Simulation summary

We ran r²SCAN on Ca3Mg4Pd4 (Immm, orthorhombic) and found that its density of states at the Fermi level is 0.40 per eV per atom.

When Au2Nb4Ta3 (C2/m, monoclinic) is calculated with r²SCAN, the density of states at the Fermi level is 0.85 per eV per atom.

We ran r²SCAN on CuPt8Y3 (R3m, rhombohedral) and found that its density of states at the Fermi level is 0.53 per eV per atom.

We ran r²SCAN on Sr2Ag3Zn5 (Ibam) and found that its density of states at the Fermi level is 0.43 per eV per atom.

When Ni2PdSb (Pmmn, orthorhombic) is calculated with r²SCAN, the density of states at the Fermi level is 0.63 per eV per atom.

We ran r²SCAN on MoNb5 (Cmmm, orthorhombic) and found that its density of states at the Fermi level is 1.20 per eV per atom.

When Si7Sr5 (P-62m, hexagonal) is calculated with r²SCAN, the density of states at the Fermi level is 0.23 per eV per atom.

When Tb2Mg (I4/mmm) is calculated with r²SCAN, the density of states at the Fermi level is 0.95 per eV per atom.

When AuMgMn2N (P4/mmm, tetragonal) is calculated with r²SCAN, the density of states at the Fermi level is 0.35 per eV per atom.

We ran r²SCAN on Pd8Sb2Sc (Immm, orthorhombic) and found that its density of states at the Fermi level is 0.33 per eV per atom.

We ran r²SCAN on La2Ce3AcN6 (C2/m) and found that its density of states at the Fermi level is 0.59 per eV per atom.

When Sr2LaPtO6 (Fm-3m) is calculated with r²SCAN, the density of states at the Fermi level is 0.40 per eV per atom.

When Rh2ZnGa (Pmma) is calculated with r²SCAN, the density of states at the Fermi level is 0.28 per eV per atom.

We ran r²SCAN on CaGeRh3Si (P-6m2, hexagonal) and found that its density of states at the Fermi level is 0.30 per eV per atom.

When CaGa3Th (Cmcm, orthorhombic) is calculated with r²SCAN, the density of states at the Fermi level is 0.41 per eV per atom.

When EuTl3 (Pm-3m, cubic) is calculated with r²SCAN, the density of states at the Fermi level is 0.75 per eV per atom.

We ran r²SCAN on Hf2Mn (Cmcm, orthorhombic) and found that its density of states at the Fermi level is 0.61 per eV per atom.

When Al2Ba3In4 (C2/m, monoclinic) is calculated with r²SCAN, the density of states at the Fermi level is 0.54 per eV per atom.

We ran r²SCAN+U on BaCu3Pd4O12 (Im-3) and found that its density of states at the Fermi level is 0.18 per eV per atom.

When CoRh4Y5 (P4/mmm, tetragonal) is calculated with r²SCAN, the density of states at the Fermi level is 0.37 per eV per atom.

We ran r²SCAN+rVV10 on La8P3STe4 (R-3m, rhombohedral) and found that its density of states at the Fermi level is 0.39 per eV per atom.

When BiSb2Sc3 (C2/c, monoclinic) is calculated with r²SCAN+rVV10, the density of states at the Fermi level is 0.15 per eV per atom.

When AuCa5Zn2 (I4/mcm, tetragonal) is calculated with r²SCAN, the density of states at the Fermi level is 0.81 per eV per atom.

We ran r²SCAN on CaGe2In2 (P-3m1, trigonal) and found that its density of states at the Fermi level is 0.089 per eV per atom.